First-principles data

Calculations on a P atom (bonded to 3 H, and to W of the surface) of intact adsorbed PH3 on clean W(110) (adsorbate coverage of 0.88 per nm²) with PBEsol ΔSCF on r2SCAN+rVV10 geometries (remark: not checked against measurements; at best metastable, as a reacted form is lower) yield a core-level P 2p3/2 binding-energy shift (relative to P bonded to 3 H in gaseous PH3, after adding the adsorbate-free surface's work function) of -1.54 eV.